According to MS1, TiMg6O8 (No. 225) (+1.5% [001] uniaxial strain) has a strain energy E_s of 1.268 meV/atom and a σ_uniaxial (tensile > 0) of 2.820 GPa.
According to r2SCAN+D3(BJ)-ATM, rocksalt SrO (No. 225) (biaxial ε_∥ = +1.6%, (001) plane) has a strain energy E_s of 5.444 meV/atom and an average in-plane stress (tensile positive) of 3.073 GPa.
At the DFT (r2SCAN) level, Li4Cl3Br (Pm-3m) (+2.4% biaxial strain in the (001) plane, other dimensions held) shows a strain energy E_s of 4.507 meV/atom and an average in-plane stress (tensile positive) of 1.577 GPa.
According to DFT (r2SCAN), Al2InP3 (No. 156) (+1% equibiaxial strain in (0001), other strain components zero) has a strain energy E_s of 2.709 meV/atom and an average in-plane stress (tensile positive) of 1.942 GPa.
At the MACE-MPA-0 (machine-learned potential) level, Hg2Cd4S4TeSe (No. 1) (biaxial ε_∥ = +3%, (001) plane) shows a strain energy E_s of 10.90 meV/atom and an average in-plane stress (tensile positive) of 2.023 GPa.
At the DFT (r2SCAN) level, Al2GaP3 (No. 44) (-2% [100] uniaxial strain) shows a strain energy E_s of 3.787 meV/atom and a σ_uniaxial (tensile > 0) of -2.963 GPa.
At the SevenNet-0 (machine-learned potential) level, ordered Sc3Si0.5Ge0.5C (No. 225) (biaxial ε_∥ = -1.6%, (001) plane) shows a strain energy E_s of 6.007 meV/atom and an average in-plane stress (tensile positive) of -3.689 GPa.
According to PET-OMat-S (machine-learned potential), PNO (I212121) (-1.6% uniaxial strain along [100]) has a strain energy E_s of 0.967 meV/atom and a σ_uniaxial (tensile > 0) of -1.496 GPa.
At the BEEF-vdW level, ordered CdS0.25Se0.5Te0.25 (No. 160) (biaxial ε_∥ = +1%, (10-10) plane) shows a strain energy E_s of 0.865 meV/atom and an average in-plane stress (tensile positive) of 0.588 GPa.
At the rVV10 level, galena (PbS) (No. 225) (shear strain of +4.5% between the [110] and [001] directions) shows a strain energy E_s of 3.341 meV/atom and a shearing stress of 0.867 GPa.
At the MACE-MPA-0 (machine-learned potential) level, MoW4Nb (No. 12) (-3% [010] uniaxial strain) shows a strain energy E_s of 15.19 meV/atom and a σ_uniaxial (tensile > 0) of -9.942 GPa.
According to r2SCAN+D3(BJ), HfSnPtSe6 (R3) (-2.4% biaxial strain in the (0001) plane) has a strain energy E_s of 11.25 meV/atom and an average in-plane stress (tensile positive) of -3.089 GPa.